Simulation summary

titanium platinum gallium antimonide Ti2Pt2GaSb (I-42d, no. 122), at a temperature of 600 K by r2SCAN -> a-axis lattice thermal conductivity 7.6 W m-1 K-1, κL along b 7.6 W m-1 K-1, lattice part of the thermal conductivity along c 7.2 W m-1 K-1